Computed values

With LDA, we obtain for Ru2B3 (P63/mmc, No. 194) (at 5 gigapascals) a computed band gap of 0.0 eV.
With SOGGA, we obtain for SrNiPdSi (P-3m1, No. 164) a volume of 19 Å³ per atom.
With LDA+U, we obtain for Sr2FeWO6 (Fm-3m) (spins ferromagnetic) a net moment of 0.4 μB per atom.
Calculations on LiPd2Zn (Fm-3m) with PBEsol yield a computed band gap of 0.0 eV.
With MS-B86bl, we obtain for B2 MgLa an energy of formation of -0.1 eV per atom. Experimentally, MgLa (Pm-3m) has a formation enthalpy of -24.3 kJ/mol (β-brass type, 292 K).
With HSEsol, we obtain for YZn2Sn2 (P4/nmm, No. 129) a volume of 22 Å³ per atom.
With PBEsol, we obtain for TiMoGe (Pnma, No. 62) (at 2.5 gigapascals) a volume of 15 Å³ per atom.
Calculations on ZrNb2Si2C5 (P3m1, No. 156) (ordered P3m1 structure with 10% unlike-atom pairs) with HSE06 (remark: doubtful: it includes the strain energy of another functional's geometry) yield an energy of formation of 0.0 eV per atom.